indium vanadate [Pnc2] by PBEsol+DMFT → largest screened d-shell local moment in the paramagnetic phase 0.000 μB, largest instantaneous d-shell magnetic moment 1.466 μB
Nb4V2CN [P-3m1] by PBEsol+DMFT → largest screened d-shell local moment in the paramagnetic phase 1.248 μB, largest instantaneous d-shell magnetic moment 2.272 μB, quasiparticle mass enhancement 1.925
NdNi₄In [F4̄3m] by PBEsol+DMFT → largest screened d-shell local moment in the paramagnetic phase 0.092 μB, largest instantaneous d-shell magnetic moment 1.012 μB, quasiparticle mass enhancement 1.496
Mn5Fe [Cmmm] by PBEsol+DMFT → largest screened d-shell local moment in the paramagnetic phase 0.754 μB, largest instantaneous d-shell magnetic moment 2.180 μB, quasiparticle mass enhancement 1.908
MoIr [P4/mmm] by PBEsol+DMFT → largest screened d-shell local moment in the paramagnetic phase 0.057 μB, largest instantaneous d-shell magnetic moment 1.753 μB, quasiparticle mass enhancement 1.071
Co₂ZnSn [Fm3̄m], +2.4% biaxial strain in the (110) plane, other dimensions held by PBEsol+DMFT → largest screened d-shell local moment in the paramagnetic phase 0.326 μB, largest instantaneous d-shell magnetic moment 1.383 μB, quasiparticle mass enhancement 1.744
NiZnTe [F4̄3m] by PBEsol+DMFT → largest screened d-shell local moment in the paramagnetic phase 0.042 μB, largest instantaneous d-shell magnetic moment 0.885 μB, quasiparticle mass enhancement 1.176
InVSe₂ [P6̄m2], +0.75% shear strain between [0001] and [1-100] by PBEsol+DMFT → largest screened d-shell local moment in the paramagnetic phase 0.383 μB, largest instantaneous d-shell magnetic moment 1.910 μB, quasiparticle mass enhancement 1.345